crystal; symmetry; system; method; remark; surface energy per unit area [J m-2]
monoclinic ordered ZnSnAs0.5P1.5 (4 0 -1); C2, No. 5; -; r2SCAN; -; 0.85
hexagonal Co7Zn (0001); P-6m2, No. 187; -; r2SCAN; -; 2.07
rhombohedral RbNa2YI6 (02-21); R3, No. 146; -; r2SCAN+rVV10; -; 0.22
monoclinic LiAgO2 (0 1 1); P21/c, No. 14; -; r2SCAN; -; 1.23
tetragonal Cu2MnSiTe4 (0 0 1); I-42m, No. 121; -; r2SCAN; -; 0.33
orthorhombic ScAsTe (1 0 2); Pnma, No. 62; -; r2SCAN; may be polar; 0.59
NbNi12Sb3; P4/mmm; (001) surface; r2SCAN; -; 1.49
orthorhombic Sc4SbS3 (0 1 0); Cmmm, No. 65; -; r2SCAN; -; 0.53
orthorhombic V2RuB2 (1 3 1); Cmmm, No. 65; -; r2SCAN; -; 3.39
NH4CaCl3; Pmc21; (011) surface; r2SCAN; -; 0.27
monoclinic CF4 (0 0 1); C2/c, No. 15; -; r2SCAN+rVV10; -; 0.09
SnS2; Fd-3m; (111) surface; r2SCAN; -; 0.38